DFT results

When Al2Mn2Ru (No. 139) is calculated with r2SCAN, the D_calc is 6.28 g/cm³, the formation energy with respect to competing phases is 14 meV atom⁻¹, the cohesive energy is 4.43 eV atom⁻¹ and the DOS at the Fermi level is 0.27 per eV per atom.